First-principles data

MGGAC run on TaMnIr2 [Pmmm], at 8 gigapascals (remark: not the ground state) finished: mean density of states in a window of roughly ±0.4 eV centred on E_F = 0.635 states/eV per atom, maximum local spin moment = 3.048 μ_B
vdW-DF-cx run on La4AgPdSn8 [Cm] finished: mean density of states in a window of roughly ±0.4 eV centred on E_F = 0.410 states/eV per atom
optB88-vdW run on Pd6MnNiS8 [P2/m], under uniaxial strain of +1% in the [100] direction finished: mean density of states in a window of roughly ±0.4 eV centred on E_F = 0.304 states/eV per atom, electron spin polarization in an energy window around E_F = -25.37 %, maximum local spin moment = 3.838 μ_B
r²SCAN+rVV10+SOC run on Hf3Co6B3Si2Ge [Fmm2], (001)-plane biaxial strain: -2.25%, cell clamped out of plane finished: mean density of states in a window of roughly ±0.4 eV centred on E_F = 0.422 states/eV per atom, strain energy = 21.08 meV per atom, mean in-plane stress (negative in compression) = -13.71 GPa